crystal & space group & method & result \\
\hline
Ba$_2$NiSbN & P4/mmm, #123 & r2SCAN+rVV10 & average Ba Bader charge 1.27 e; average Ni Bader charge 0.17 e; average Sb Bader charge -1.34 e; average N Bader charge -1.38 e \\
NiSbO4 & I41md & r2SCAN+U & reflection dip wavelength λ$_{dip}$ 510 nm; reflectivity at the dip 7 % \\
intermetallic Hf$_3$Co$_2$Rh & P4/mmm, #123 & r²SCAN & N(E$_F$) 0.52 per eV per atom \\
intermetallic FeCo$_3$Al$_2$ & P4/mmm, #123 & r²SCAN & site-projected magnetic moment of Fe 3.03 μ_B; site-projected magnetic moment of Al -0.04 μ_B \\